DFT results

crystal  space group  case  functional  remark  result
tungsten diselenide  -  PKA on the Se sublattice, 2H phase, W coordination 3, 150 atoms, 0 K, r2SCAN+rVV10 a and c, recoil ~3° from the direction opposite one bond, 98° from the nearest bond, polar angle 133° from c, impact parameter 2.3 Å relative to the Se atom 3.0 Å ahead, one trajectory, recoil energy 10.9 eV  RPBE on r2SCAN geometries  not checked against measurements  potential energy over the perfect crystal's (at the trajectory's highest frame) 9.17 eV
hafnium oxide  -  PKA on the Hf sublattice, monoclinic baddeleyite, a < b < c, β = 99°, bonded to 7 O, 192-atom supercell at 0 K, recoil along [-0.66 0.46 -1], 10° from pointing at a bonded neighbour, impact parameter 0.4 Å to the O atom 2.2 Å ahead, single trajectory at 61.6 eV recoil energy  HSE06 on r2SCAN geometries  not checked against measurements  potential energy over the perfect crystal's (at the trajectory's highest frame) 45.48 eV
antimony telluride  -  PKA on the Te sublattice, tetradymite, 3 Sb neighbours, 140 atoms, 0 K, r2SCAN+rVV10 lattice, kick direction [0.93 -1 0.07 0.06], 19° off the nearest bond, impact parameter 1.0 Å at the Sb atom 2.8 Å downstream, one simulation after a 18.8 eV kick  PBEsol on r2SCAN geometries  not checked against measurements  potential energy over the perfect crystal's (at the trajectory's highest frame) 9.99 eV
gallium antimonide  No. 216  PKA on the Sb sublattice, single 14.3 eV recoil along [-0.2 -1 -0.57] in a 144-atom cell at 0 K, 4-fold Ga coordination, launched 29° from the vector to a bonded neighbour, initial line of flight passing 1.3 Å from the Ga atom 2.3 Å ahead  PBEsol on r2SCAN geometries  not checked against measurements  potential energy over the perfect crystal's (at the trajectory's highest frame) 9.82 eV
aluminum antimonide  No. 216  PKA on the Sb sublattice, PKA bonded to 4 Al, 144-atom supercell, T = 0 K, recoil about 3° off [-1-1-1] and 3° from the direction to a bonded neighbor, impact parameter 0.1 Å with the Al atom 2.7 Å ahead, single trajectory at a PKA energy of 10.9 eV  RPBE on r2SCAN geometries  not checked against measurements  potential energy over the perfect crystal's (at the trajectory's highest frame) 7.65 eV
gallium phosphide  No. 216  PKA on the Ga sublattice, PKA bonded to 4 P, 144-atom supercell, T = 0 K, recoil about 3° off [-1-1-1] and 68° from the direction to a bonded neighbor, impact parameter 2.1 Å with the P atom 4.0 Å ahead, single trajectory at a PKA energy of 9.95 eV  PBEsol on r2SCAN geometries  not checked against measurements  potential energy over the perfect crystal's (at the trajectory's highest frame) 7.92 eV
BN  F-43m  recoiling B atom, bonded to 4 N, 184-atom cell at 0 K, kicked about 3° off [111], 3° from pointing at a bonded neighbour, on a line that passes 0.1 Å from the N atom 1.6 Å ahead, one trajectory after a recoil of 39.1 eV  PBEsol on r2SCAN geometries  not checked against measurements  potential energy over the perfect crystal's (at the trajectory's highest frame) 28.21 eV
Si2N2O  -  recoiling N atom, sinoite structure, axes c < b < a, bonded to 3 Si, 200-atom cell at 0 K, kicked along [-0.82 0.89 1], 38° from pointing at a bonded neighbour, on a line that passes 1.0 Å from the O atom 2.5 Å ahead, one trajectory after a recoil of 20.6 eV  r2SCAN molecular dynamics  -  potential energy over the perfect crystal's (at 294.42 fs) 13.53 eV
molybdenum disulfide  -  PKA on the Mo sublattice, 2H polytype, bonded to 6 S, 150-atom cell at 0 K, r2SCAN+rVV10 lattice, recoil about 3° off [10-10] and 65° from a bonded neighbour, impact parameter 1.4 Å to the Mo atom 2.8 Å ahead, single trajectory at 51.4 eV recoil energy  PBEsol on r2SCAN geometries  not checked against measurements  potential energy over the perfect crystal's (at the trajectory's highest frame) 38.40 eV
tungsten disulfide  -  PKA on the W sublattice, 2H polytype, bonded to 6 S, 150-atom cell at 0 K, r2SCAN+rVV10 lattice, recoil about 3° off [10-10] and 65° from a bonded neighbour, impact parameter 1.4 Å to the W atom 2.8 Å ahead, single trajectory at 35.7 eV recoil energy  r2SCAN meta-GGA  not checked against measurements  potential energy over the perfect crystal's (at the trajectory's highest frame) 28.25 eV
aluminum nitride  No. 186  PKA on the Al sublattice, wurtzite lattice, 4 N nearest neighbours, simulation cell of 192 atoms at 0 K, initial velocity at roughly 3° to [000-1] and 69° to the direction towards a bonded neighbour, along a line passing 0.2 Å from the N atom 3.1 Å in front, a single 106 eV recoil event  RPBE on r2SCAN geometries  not checked against measurements  potential energy over the perfect crystal's (at the trajectory's highest frame) 68.73 eV
ordered In0.5Ga0.5As  -  PKA on the In sublattice, CuAu-ordered zinc blende, PKA bonded to 4 As, 144-atom supercell, 0 K, recoil ≈3° off [-1-1-1], 67° from the nearest bond direction, impact parameter 2.1 Å to the As atom 4.3 Å ahead, single trajectory at E_PKA = 9.09 eV  HSE06 on r2SCAN geometries  not checked against measurements; may be off, as a trajectory didn't conserve energy well  potential energy over the perfect crystal's (at the trajectory's highest frame) 7.58 eV
indium phosphide  No. 216  PKA on the P sublattice, 15.7 eV transferred to an atom coordinated to 4 In, single event, 144 atoms per cell, 0 K, initial momentum along [-0.08 -1 -0.75], 33° off the direction to a bonded atom, P lying 4.1 Å downrange at a lateral offset of 0.7 Å  r2SCAN molecular dynamics  -  potential energy over the perfect crystal's (at 436.54 fs) 8.87 eV; potential energy over the perfect crystal's (at 650.5 fs) 7.86 eV; potential energy over the perfect crystal's (at 976.59 fs) 8.02 eV
IGZO  -  PKA on the O sublattice, layered, Ga/Zn-ordered structure, axes b < a < c, bonded to 2 Ga and 2 Zn, 182-atom cell at 0 K, kicked about 3° off [010], 33° from pointing at a bonded neighbour, on a line that passes 0.2 Å from the O atom 3.3 Å ahead, one trajectory after a recoil of 17.2 eV  RPBE on r2SCAN geometries  not checked against measurements; may be off, as a trajectory didn't conserve energy well; may depend on the k-points and the cell's size  potential energy over the perfect crystal's (at the trajectory's highest frame) 12.91 eV